Computed values

Compound	System	Functional	Remark	Result
HfO2 on In-terminated InP(001)	Hf atom (bonded to 5 O at 1.96 to 2.11 Å; 2.0 Å into the amorphous HfO2 from the interface) in a stack	r²SCAN ΔSCF on HSE06 geometries	atoms' shifts narrowly missed their lab check; one small model of the interface; the frozen core made Hf's shifts 21% too large in test molecules	core-level Hf 4f binding-energy shift (relative to the mean line inside the amorphous HfO2) -0.30 eV
amorphous InGaZnO4	O atom (bonded to 2 In and 1 Ga at 1.86 to 2.11 Å), defect-free, quenched sample 6	r2SCAN	such values missed their lab check; a learned potential made the glass	quadrupole coupling C_Q of ¹⁷O 5.87 MHz; field-gradient asymmetry η 0.46
amorphous In-Ga-Zn-O (In:Ga:Zn = 1:1:2)	O atom (bonded to 1 In and 3 Zn; 3.71 Å from the defect) at an O vacancy holding one H (charge -1; as H on metal; the missing O was bonded to 1 In, 1 Ga and 2 Zn; nearest metals Zn at 2.0 Å, Ga at 2.0 Å, In at 2.1 Å, Zn at 2.3 Å and Zn at 3.4 Å)	r2SCAN	such values missed their lab check; a learned potential made the glass; it may ionize in a larger cell; metals trap two of the electrons, and in HSE06 such forms are almost never as stable as charge +1; the sign means little, as η is near 1	quadrupole coupling C_Q of ¹⁷O -2.18 MHz; field-gradient asymmetry η 0.91
clean Ru(0001) surface	reaction C2H3O2* + NH3 → AcOH + NH2* at a full inhibitor layer of acetic acid (bound by AcOH → C2H3O2* + ½ H2; 7.6 per nm²), supercell area of 1.57 nm²	r²SCAN+rVV10	-	H-O distance at the transition state (a bond that the reaction forms) 1.19 Å; N-H distance at the transition state (a bond that the reaction breaks) 1.32 Å; O-Ru distance at the transition state (a bond that the reaction breaks, shorter of two) 2.10 Å; O-Ru distance at the transition state (a bond that the reaction breaks, longer of two) 3.40 Å; lower bound on the transition state's imaginary frequency 857 cm-1; zero-point correction to the transition-state energy (relative to the separated reactants) 0.00 eV
silicon nitride wet-etch step in which H2O cleaves the Si-N bond of the model cluster Si(NH2)F2-N(SiH3)2 in aqueous solution	neat H₂O, associative path, 3 added explicit H₂O	LC-ωPBE-D3(BJ)/SMD//B3LYP-D4	this method missed its lab check; probably overstates the barrier, as another protonated group would leave first; ωB97M-V's Si-N barriers are far below those from measured etch rates	Gibbs energy barrier at 25 °C (largest rise from the reactants or any minimum reached first) 45.8 kJ/mol; log10 of the Eyring rate per bond in s⁻¹ (25 °C, in pure water) 4.8
BO adsorbed on Al/Rh-terminated RhAl(110)	-	rev-vdW-DF2	this method missed its lab check	formation energy (against BH3(g), H2O(g) and H2(g)) -2.12 eV
CH3CH(CH3)NC(CH2)NC(CH3)CH3* dissociation to CH3CH(CH2)NC(CH2)NC(CH3)CH3* + H* on the NiSi(111) surface exposing both Ni and Si	-	optB88-vdW//rev-vdW-DF2	not checked against measurements; the surface itself rearranges	reaction energy (each species adsorbed separately) -0.77 eV
Ga vacancy with added 2 H near the interface of amorphous SiO2 on amorphous InGaZnO4	in the amorphous InGaZnO4, 2.6 Å away from interface 1	HSE06	one site in one model; includes a wider rearrangement of the stack; not checked against measurements	binding energy (positive if bound) relative to 2 separate atoms of interstitial H 6.0 Å into the amorphous InGaZnO4 (Fermi level at mid-gap of amorphous InGaZnO4) 1.23 eV; binding energy (positive if bound) relative to 2 separate atoms of interstitial H 6.0 Å into the amorphous InGaZnO4 (Fermi level at the CBM of amorphous InGaZnO4) 1.93 eV
wet-etch step in which aqueous HF2⁻ cleaves the SiC or SiCO model cluster Si(OH)3-CH2SiH3 at the Si-C bond	3 additional explicit H₂O, etchant at 1 mol L⁻¹, associative reaction path	r²SCAN-D4/SMD//B3LYP-D4	this method missed its lab check; the change with temperature is unreliable	log10 of the Eyring rate per bond in s⁻¹ (80 °C, 1 mol/L of etchant) -7.8
a-Ga-Zn-O (cation ratio Ga:Zn = 5:1)	Ga atom (neighbours O at 1.81, 1.86, 1.88 and 1.93 Å; nearest metal Zn at 2.93 Å; 4.47 Å from the defect) at an O vacancy (charge +1; the missing O was bonded to 3 Ga; nearest metals Ga at 1.9 Å, Ga at 2.1 Å, Ga at 2.2 Å, Zn at 2.9 Å and Ga at 3.0 Å)	LAK on r²SCAN geometries	not checked against measurements; a learned potential made the glass; it may ionize in a larger cell; the isotropic part lacks core polarization; this form is never the stable one in HSE06	isotropic ⁶⁹Ga hyperfine coupling 149 MHz; principal ⁶⁹Ga hyperfine value (smallest in size) 145 MHz; principal ⁶⁹Ga hyperfine value (middle in size) 145 MHz; principal ⁶⁹Ga hyperfine value (largest in size) 157 MHz
second intermediate in the aqueous cleavage of the Si-Si bond of SiH2-SiH2 in the ring SiH2(SiH2)5 (a cluster model of amorphous silicon) by OH⁻	3 further explicit waters, etchant at 1 mol/L, associative path; at this point: with the bond broken and a new group on the center	B3LYP-D4/C-PCM	-	Si-Si distance (bond to the leaving group) 4.154 Å; Si-O distance (new bond) 1.667 Å; angle between the new bond and the bond to the leaving group 45 degrees
antipolar Pbca Hf0.5Zr0.5O2 (001) slab in vacuum (6 cation layers)	indexed with a = 10.0 Å, b = 5.2 Å, c = 5.1 Å, alternating Hf/Zr planes, -3% in-plane biaxial strain, unpassivated	r²SCAN+rVV10	not checked against measurements	mean bond length of O bound to 2 cations (at the surface) 2.00 Å; mean Bader charge of O bound to 2 cations (at the surface) -1.27 e; mean bond length of O bound to 3 cations (at the surface) 2.12 Å; mean Bader charge of O bound to 3 cations (at the surface) -1.31 e; mean bond length of O bound to 4 cations (at the surface) 2.19 Å; mean Bader charge of O bound to 4 cations (at the surface) -1.35 e
vacancy-compensated K-doped Pca2₁ ZrO2, K on 6.25% of cation sites and vacancies on 4.69% of O sites	fully relaxed, single Zr30K2O61 SQS	r2SCAN	not checked against measurements; a more distorted form of the stress-free polar phase is lower	lattice constant a 5.302 Å; lattice constant b 5.061 Å; lattice constant c 5.156 Å
ZnEt2 adsorbed on bare θ-TaN(0001), ending in Ta	molecular adsorption, coverage 1.12 nm⁻²	r²SCAN+rVV10	the surface is metastable, as it has a lower form; at best metastable, as a reacted form is lower in r2SCAN+rVV10	deformation energy of the surface 0.12 eV; deformation energy of the adsorbate 1.87 eV; interaction energy of the deformed adsorbate and surface -4.38 eV; nonlocal dispersion term of the adsorption energy -0.57 eV
gas-phase reaction PbH4 → PbH2 + H2	-	ωB97M-V//PBE0-D3(BJ)	not checked against measurements	reaction enthalpy at 298 K -13.3 kJ/mol; Gibbs energy of reaction at 298 K and 1 bar -52 kJ/mol; Gibbs energy of reaction at 500 K and 1 bar -79 kJ/mol; Gibbs energy of reaction at 700 K and 1 bar -106 kJ/mol
amorphous In-Zn oxide (In:Zn = 1:2)	O atom (bonded to 3 In and 1 Zn; 3.92 Å from the defect) at interstitial H (charge +1; as a hydroxyl; nearest metals Zn at 2.3 Å, In at 2.6 Å, In at 2.8 Å, In at 2.9 Å and Zn at 3.2 Å)	r2SCAN	such values missed their lab check; a learned potential made the glass	quadrupole coupling C_Q of ¹⁷O -2.86 MHz; field-gradient asymmetry η 0.34
gaseous Mo(NtBu)Me	name: (tert-butylimido)(methyl)molybdenum	ωB97M-V//ωB97X-D3(BJ)	-	Mo 4d share of the orbital emptied by vertical ionization 46 %; Mo 5s share of the orbital emptied by vertical ionization 39 %; N 2p share of the orbital emptied by vertical ionization 7 %; root-mean-square radius of the orbital emptied by vertical ionization 1.7 Å
amorphous In-Ga-Zn oxide (In:Ga:Zn = 2:1:3)	In atom (bonded to 5 O; 3.62 Å from the defect) at interstitial H (charge -1; as H on metal; nearest metals In at 1.8 Å, In at 2.5 Å, In at 2.9 Å, In at 3.2 Å and Zn at 3.3 Å)	LAK on r²SCAN geometries	such values missed their lab check, which had only other elements; a learned potential made the glass; usually not the lowest form at this charge	quadrupole coupling C_Q of ¹¹⁵In -224 MHz
the reaction CHCHCCHCH* + O* → CHCHCCHC* + OH* on Ni(111)	-	RPBE//rev-vdW-DF2	-	activation barrier from the separately adsorbed reactants 1.58 eV
Si-terminated fluorite CoSi2(111) with one adsorbed Ta atom per cell	cut with its top layer 0.77 Å above the next (Co) layer, 147 Å² surface cell	r²SCAN + Boltzmann transport	this method missed its lab check on pure metals	diffuseness 1 - p of electron scattering (share of drift momentum lost, 0 if specular) 0.649; added resistivity times thickness per surface of a thick film 12.25 μΩ cm nm; diffuse-scattering cross-section per defect 49.2 Å²; rise in resistivity times thickness over the clean surface's, scaled to one defect per nm² 9.29 μΩ cm nm
amorphous In-Zn oxide (In:Zn = 1:3)	Zn atom (bonded to 4 O at 1.96 to 2.02 Å), defect-free, quenched sample 4	HSE06 on r²SCAN geometries	such values missed their lab check; a learned potential made the glass	quadrupole coupling C_Q of ⁶⁷Zn 11.8 MHz
Al(CH3CH(CH2)CH3)2(N(CH3)2) adsorbed on Al-terminated γ-TiAl(110)	-	rev-vdW-DF2	this method missed its lab check	adsorption energy (negative if bound) -1.87 eV; formation energy (against Al(s), CH4(g), NH3(g) and H2(g)) 4.86 eV
m-HfO2 (010) slab in vacuum (P21/c, 6 cation layers)	2 HCl adsorbed on each surface per 26 Å² cell	one-shot HSE06 on r²SCAN+rVV10 orbitals and geometries	not checked against measurements; sensitive to the arrangement of H; the k-mesh can miss a band edge	ionisation energy (mean of both faces) 8.51 eV; electron affinity (mean of both faces) 3.40 eV; computed band gap (counting any surface states) 5.12 eV
the aqueous cleavage of the Ga-P bond of Ga(OH)2(H2O)-PH2 (a cluster model of GaP) by HF	6 further explicit waters, etchant at 1 mol/L, a path on which the metal first binds the new group	r²SCAN-D4/SMD//B3LYP-D4	this method missed its lab check; the change with temperature is unreliable; the metal has fewer neighbors than in many solids, so may react far more easily than its film; the metal may hold too few waters; ωB97M-V's barriers on metals are below measured ones	log10 of the Eyring rate per bond in s⁻¹ (80 °C, 1 mol/L of etchant) 4.2